Computed values

DFT (PBE) run on AgP2BiSe6, neutral Bi_Se (3-fold site) in a sheet, 30-atom host supercell (remark: doubtful) finished: work function = 5.1 eV
DFT-LDA run on orthorhombic Hg4ZnTe5 (space group Imm2), (100) facet, thickness t = 4.5 Å finished: computed bandgap energy = 1.4 eV
DFT (PBEsol) run on GaBi, film, in (110) orientation,, approx. thickness 9 Å, P instead of the outermost Bi (remark: doubtful) finished: density of states N(E) averaged over approximately E_F ± 0.2 eV = 0.108 states/eV per atom
DFT (PBEsol) run on tetragonal HfZrSi2O8 (space group I-4m2), Sb_Si (site 2 of 2), 1 out of 6 finished: net spin magnetisation per cell = 1 μB, largest local magnetic moment (spin contribution) = 0.231 μB